Calculated properties

formula; symmetry; case; theory; remark; result; experiment
MnP-type NiSi; Pnma; (100) surface, 10.3 Å film; DFT (PBE); -; electron work function 4.8 eV; NiSi (Pnma): work function 4.84 eV (approximate value)
cubic BaTiO3; Pm-3m; -; DFT (PBEsol); -; highest Γ-point phonon frequency of the simulation cell 737.8 cm⁻¹; -
BiSbSe2Te; R3m; -; r2SCAN+rVV10; -; electron band mass 0.13 mₑ; -
CdSiCTe; R3m; Al at the Cd position (Al_Cd), 1-in-7 replacement; DFT-LDA; doubtful: it includes the strain energy of another functional's geometry; substitution energy E_sub -2.0 eV; -
B2 MgAu; Pm-3m; (110) surface, 4.7 Å film; EAM (force field); -; specific surface energy 0.4 J m⁻²; -
SnZnLi2S4; I-4; Ga at the Sn position (Ga_Sn), 1-in-4 replacement; DFT (PBEsol); doubtful: it includes the strain energy of another functional's geometry; substitution energy E_sub 0.7 eV; -
Pt2Si (diplatinum silicide); I4/mmm; (100) face, 9.9 Å thick film; revPBE; doubtful; electronic density of states near the Fermi level (within about 0.2 eV) 0.452 states/eV per atom; -
tr6-calcium disilicide; -; Al at the Si position (Al_Si) (site 1 of 2), 6.25% Al substitution; DFT-LDA; -; electronic density of states near the Fermi level (within about 0.4 eV) 0.203 states/eV per atom; -
W2Mo2Se3Te5; P3m1; neutral W vacancy (next to 6 Te), 36-atom cell; rev-vdW-DF2; doubtful; "net spin magnetic moment per cell 0.499 μB; largest single-site spin moment (m_max) 0.042 μB"; -
(100)-oriented Cd2SnTe3 surface; I4/mmm; 8.8 Å thick film; PET-OMat-S (machine-learned potential); -; specific surface energy 0.1 J m⁻²; -
Ir3RhO8; P2/m; neutral Ir vacancy (V_Ir) (site 1 of 2), simulation box of 24 atoms; DFT (PBE); -; electronic density of states near the Fermi level (within about 0.4 eV) 0.569 states/eV per atom; -
SiGe; P1; -; DFT (PBE); -; "theoretical largest Eg near the Fermi energy 0.492 eV; theoretical occupied-unoccupied gap 0.492 eV"; Si0.5Ge0.5 (alloy, amorphous): optical gap 1.45 eV (film, hydrogenated a-Si,Ge:H, about 50 at.% Ge, glow discharge, Tauc plot)